r2SCAN ΔSCF gives the complex formed by a substitutional bismuth dopant and a substitutional carbon dopant (BiSi–CSi) in diamond cubic Si [Fd-3m] (charge -1, atom: Bi with 3 Si at 2.65 to 2.66 Å and 1 C at 2.81 Å, part of the defect) (remark: such values missed their lab check, which had only other elements; one k-point can split like atoms by about 0.3 eV; the frozen core may make Bi's shifts too large) a Bi 4f XPS chemical shift vs. Bi on the Si site (q = +1) of -1.31 eV, an initial-state contribution to the Bi 4f core-level shift relative to substitutional Bi on the Si site in charge state +1 of -1.21 eV and a final-state screening term in ΔEB(Bi 4f) relative to Bi_Si(q = +1) of -0.10 eV.